First-principles data

Calculations on Ca2NiRhGe2 (P-4m2) with DFT (r2SCAN) yield a nearest neighbours (Ni–Ge) of 2.47 Å, a nearest neighbours (Rh–Ge) of 2.47 Å and a nearest neighbours (Ca–Ni) of 3.03 Å.
With DFT (r2SCAN), we obtain for TiVMo4 (C2/m) a mean Bader basin volume (Ti) of 10.1 Å³, a mean Bader basin volume (V) of 11.3 Å³ and a mean Bader basin volume (Mo) of 17.4 Å³.
With DFT (r2SCAN), we obtain for In6Ga2Bi (C2/m) a calculated band gap of 0.00 eV.
With DFT (r2SCAN), we obtain for Zr2NbC2 (C2/m) a mean Bader charge (Zr) of 1.71 e, a mean Bader charge (Nb) of 0.76 e and a mean Bader charge (C) of -2.09 e.
Calculations on La3Mg2Ge4 (C2/m) with DFT (r2SCAN) yield a states at the Fermi level per eV per atom of its element (La 5d) of 0.55, a states at the Fermi level per eV per atom of its element (La 4f) of 0.043, a states at the Fermi level per eV per atom of its element (Ge 4s) of 0.014 and a states at the Fermi level per eV per atom of its element (Ge 4p) of 0.12.
Calculations on RbBaMnO4 (Pnma) with r2SCAN+U yield an energy above hull of 0.0 meV/atom and a density of 4.74 g/cm³.
Calculations on Cs5BiO4F2 (Amm2) with r2SCAN+rVV10 yield a calculated least direct gap with spin-orbit coupling of 2.57 eV.
With r2SCAN+rVV10, we obtain for C13H9Cu2N3O4 (Pc) a volume of 10.1 Å³ per atom.
With hybrid DFT (HSE06), we obtain for BaAl2P2 (P2_1/c) a calculated band gap of 1.56 eV.
Calculations on CaMg3In2 (C2/m) with DFT (r2SCAN) yield a volume of 25.1 Å³ per atom.
Calculations on LaNiRhSb2 (P4/nmm) with DFT (r2SCAN) yield an electrons per atom (filled shells, Rh 4d) of 8.4, a band centre from the Fermi level (filled shells, Rh 4d) of -2.61 eV, an electrons per atom (filled shells, Sb 5s) of 1.5, a band centre from the Fermi level (filled shells, Sb 5s) of -10.08 eV, an electrons per atom (filled shells, Sb 5p) of 3.4 and a band centre from the Fermi level (filled shells, Sb 5p) of -3.83 eV.
Calculations on Sr2Pd3AlSn4 (P-4m2) with DFT (r2SCAN) yield a permittivity at 633 nm (ε1) of -3.8 and a permittivity at 633 nm (ε2) of 12.
Calculations on CaRhBN (P4/nmm) with DFT (r2SCAN) yield a formation energy of -1.01 eV per atom.
With r2SCAN+rVV10, we obtain for Ba5P2O2 (Fmmm) an elastic constant (C44) of 18.0 GPa, an elastic constant (C55) of 19.5 GPa and an elastic constant (C66) of -0.4 GPa.
With r2SCAN+rVV10, we obtain for ordered Cs0.5Rb0.5SrBi (P4mm) a calculated least direct gap of 1.20 eV and a calculated band gap with spin-orbit coupling of 0.80 eV.
With r2SCAN+U, we obtain for CrV6Sb3O24 (R3) a mean electron effective mass of 2.20 electron masses.